compound; symmetry; system; functional; remark; result
ordered MoS0.5Se1.5; P3m1; neutral molybdenum vacancy (next to 3 S and 3 Se), 24-atom supercell; GGA-PBE; doubtful; "total spin magnetic moment of the cell 0.200 μB; largest local spin magnetic moment μ_spin 0.035 μB"
ordered Ga0.5Al0.5N (100); Pmn2_1; slab thickness = 7.9 Å; PET-OMat-S (machine-learned potential); -; surface energy 1.96 J m-2
orthorhombic PdSi (010); -; slab thickness = 5.2 Å; GGA-PBE; -; work function Φ 4.54 eV
NiSi2; Fm-3m; Mn substituting for Ni, 1 in 8; LDA; -; density of electronic states g(E) within roughly 0.4 eV on either side of the Fermi level 0.234 states/eV per atom
N2NbSY; P-6m2; -; PET-OMat-S (machine-learned potential); without LO-TO splitting; ω_max(Γ) 778 cm-1
CaFe2P2; I4/mmm; -; r²SCAN; -; density of electronic states g(E) within roughly 0.2 eV on either side of the Fermi level 0.388 states/eV per atom
GaN3Sc2 (001); I4/mmm; slab thickness = 6.6 Å; GGA-PBEsol; -; conduction band minimum below the vacuum level 2.58 eV
SnPtS4; P3m1; Ta substituting for Sn (site 1 of 2), 1 in 6; PBE+D3(BJ); -; substitutional energy -1.39 eV
ordered W0.5Mo0.5; Cmmm; -; GGA-PBEsol; -; ΔHf 0.00 eV atom⁻¹
Ag2CaP2 (100); I4/mmm; slab thickness = 6.3 Å; GGA-PBE; -; surface energy 0.75 J m-2
AgAu2Pt3 (010); Amm2; slab thickness = 5.5 Å; EAM (force field); -; surface energy 1.69 J m-2
NbPtSe6Sn; -; two-dimensional structure; PET-MAD-S 1.6 (machine-learned potential); -; ΔHf -0.53 eV atom⁻¹
Al4PAs2Sb; Cm; (010) surface, 6.1 Å film; GGA-PBEsol; -; calculated E_gap 0.15 eV
ordered Sb2Se1.5Te1.5; Pm; two-dimensional structure, 1-layer; HSE06; -; calculated lowest direct band-gap energy E_dir 1.252 eV
InCu3O2; R-3m; -; MACE-MPA-0 (machine-learned potential); -; minimum optical phonon frequency ω_min at the Γ point (imaginary modes negative) 37.69 cm-1
CHfMoN (11-20); P3m1; slab thickness = 5.9 Å; r²SCAN; -; surface energy 2.74 J m-2
SnC; P63mc; Ga substituting for Sn (site 2 of 2), 1 in 16; GGA-PBEsol; -; "unit-cell edge length a 3.535 Å; lattice constant c 11.59 Å; ⟨dNN⟩ (dopant site, 4-fold coordination) 2.076 Å; change in average atomic volume -1.394 %"
Bi2Sb2SeTe5; Pm; -; PBE+D3(BJ); -; calculated E_gap 0.20 eV
B1 LaTe; -; bromine at the tellurium position, 1 in every 16 substituted; r²SCAN; -; density of electronic states g(E) within roughly 0.4 eV on either side of the Fermi level 0.689 states/eV per atom
NbO8Sc2Ta; Immm; -; GGA-PBEsol; -; ΔHf -3.19 eV atom⁻¹
CuPtSn2 (010); Pnnm; slab thickness = 14.1 Å; LDA; doubtful: it includes the strain energy of another functional's geometry; surface energy 1.15 J m-2
NbWSe4; Pmmn; neutral Nb vacancy, 24-atom cell, from the pure elements; MACE-MPA-0 (machine-learned potential); doubtful: it includes the strain energy of another functional's geometry; formation enthalpy 3.78 eV
HfZrTiN3; P3m1; -; GGA-PBEsol; -; "unit-cell edge length a 3.137 Å; lattice constant c 7.640 Å"
HfSSe; P2/m; sheet, 3 layers; rev-vdW-DF2; -; hole eff. mass (directional harmonic avg.) 0.185 mₑ